First-principles data

crystal & space group & system & method & remark & E$_{f}$(q = +2, E$_{F}$ = E$_{VBM}$) [eV] & E$_{f}$(q = 0, E$_{F}$ = E$_{VBM}$) [eV] & E$_{f}$(q = -1, E$_{F}$ = E$_{VBM}$) [eV] & E$_{f}$(q = -2, E$_{F}$ = E$_{VBM}$) [eV] & defect formation energy E^f for a mid-gap Fermi level [eV] \\
\hline
HZO & Cmmm & zirconium-site germanium, in the growth that favours it most, with chemical potentials relative to the elements of -3.38 eV for Ge and -9.04 eV for Zr & r²SCAN with HSE06 band edges & the host itself is unstable; the chemical potentials are unsure; not checked against measurements & 0.30 & 0.81 & 5.14 & 8.63 & 0.81 \\